## gaseous As(SiH3)Cl2
PBE0-D3(BJ) results
electric dipole moment: 2.15 D
highest occupied molecular orbital (HOMO) energy: -7.45 eV
computed ΔE_HOMO-LUMO: 5.55 eV
zero point energy: 72.5 kJ/mol
entropy at 298 K and standard pressure: 361 J/(mol K)
harmonic vibrational frequency of the most intense IR band: 851 cm^-1

## gaseous NiH(NH2)(CO)3
ωB97X-D3(BJ) results
remark: a species has a lower, rearranged form
dipole moment μ: 1.56 D

## gaseous Rh(MeCp)(chd), chd: 1,3-cyclohexadiene
ωB97X-D3(BJ) results
dipole moment μ: 0.48 D

## gaseous SiH2(NHtBu), name: (tert-butylamido)dihydridosilicon
ωB97M-V without VV10//ωB97X-D3(BJ) results
μ: 1.81 D